Relaxed structures from a DFT study of CO2 adsorbed on bare GaN(10-10)

They can include metastable forms and reference structures, such as a clean host or a free molecule. Learned potentials proposed many of the starting structures, and made any amorphous part.

A slab (CGa48N48O2), relaxed in r2SCAN+rVV10 with the first 48 atoms held:
99
Lattice="10.8451 0 0 -4.9375 9.0948 0 0 0 26" pbc="T T F"
N 8.517 0.959 5
N 0.464 2.475 5
N 3.256 3.991 5
N 6.048 5.507 5
N -2.005 7.022 5
N 0.787 8.538 5
Ga 1.319 0.9 5.248
Ga 4.111 2.416 5.248
Ga 6.903 3.932 5.249
Ga -1.15 5.448 5.248
Ga 1.642 6.963 5.248
Ga 4.434 8.479 5.248
Ga 6.825 0.746 5.797
Ga -1.228 2.262 5.797
Ga 1.564 3.777 5.797
Ga 4.356 5.293 5.797
Ga -3.697 6.809 5.797
Ga -0.904 8.325 5.797
N 3.105 0.939 5.881
N 5.897 2.455 5.882
N -2.155 3.97 5.882
N 0.637 5.486 5.881
N 3.429 7.002 5.881
N -4.624 8.518 5.881
N 7.118 0.207 7.729
N -0.935 1.723 7.729
N 1.857 3.238 7.729
N 4.649 4.754 7.729
N -3.404 6.27 7.729
N -0.612 7.786 7.729
Ga -0.011 0.02 7.779
Ga 2.781 1.536 7.779
Ga 5.574 3.052 7.779
Ga -2.48 4.567 7.779
Ga 0.313 6.083 7.779
Ga 3.105 7.599 7.779
N 1.699 0.199 8.649
Ga 8.215 1.515 8.622
N 4.491 1.715 8.649
Ga 0.163 3.03 8.622
N 7.283 3.232 8.65
Ga 2.955 4.546 8.622
N -0.769 4.747 8.649
Ga 5.747 6.062 8.622
N 2.023 6.262 8.649
Ga -2.306 7.577 8.622
N 4.815 7.778 8.649
Ga 0.486 9.093 8.622
Ga 1.391 0.767 10.479
N 8.52 0.966 10.483
Ga 4.204 2.288 10.482
N 0.462 2.478 10.481
Ga 6.986 3.794 10.518
N 3.249 3.992 10.483
Ga -1.072 5.305 10.514
N 6.056 5.51 10.494
Ga 1.713 6.818 10.518
N -2.003 7.019 10.485
Ga 4.49 8.332 10.482
N 0.78 8.533 10.493
N 3.108 0.946 11.333
N 6.213 8.52 11.334
Ga 6.807 0.778 11.352
Ga -1.248 2.327 11.368
N 5.884 2.482 11.402
Ga 1.521 3.83 11.368
N -2.176 4.018 11.421
Ga 4.339 5.326 11.352
N 0.608 5.529 11.421
Ga -3.685 6.821 11.388
N 3.413 7.028 11.402
Ga -0.921 8.321 11.388
Ga 2.881 1.619 13.131
Ga 5.773 9.076 13.132
N 9.891 1.698 13.216
N 1.887 3.24 13.217
N 7.123 0.176 13.252
Ga 5.599 3.024 13.341
N 4.672 4.732 13.252
N -3.347 6.264 13.322
Ga 3.113 7.562 13.34
N -0.638 7.734 13.321
Ga -2.399 4.516 13.396
Ga 0.312 5.987 13.396
N 1.647 0.296 13.824
Ga 5.342 0.117 13.889
Ga 8.127 1.659 13.885
Ga 2.881 4.698 13.885
Ga 5.691 6.195 13.888
N 4.478 1.699 14.098
Ga 0.192 2.974 14.137
N 7.278 3.235 14.146
N 2.022 6.268 14.146
Ga -2.373 7.702 14.119
N 4.835 7.781 14.097
N -0.697 4.613 14.184
C 1.519 0.532 15.192
O 0.946 1.583 15.61
O -2.899 8.672 15.888
